According to r2SCAN meta-GGA, TaAu$_3$Te$_4$ (P$\bar{4}$3m, cubic) (temperature: 900, carriers: electrons, doping: 19) has a thermoelectric power factor (PF) anisotropy ratio, best/worst axis, with electron doping optimised for the best axis (AMSET, T = 900 K) of 1.0, a peak n-type ZT at 900 K with an assumed lattice thermal conductivity of 1.04, an electron DP constant of 0.9 eV and an electronic dielectric constant supplied to AMSET of 9.6.
At the r2SCAN meta-GGA level, B-vanadium pentoxide (C2/c, monoclinic) (temperature: 900, carriers: electrons, doping: 19) shows a thermoelectric power factor (PF) anisotropy ratio, best/worst axis, with electron doping optimised for the best axis (AMSET, T = 900 K) of 10.5, a peak n-type ZT at 900 K with an assumed lattice thermal conductivity of 0.53, an electron DP constant of 1.0 eV and an electronic dielectric constant supplied to AMSET of 8.1.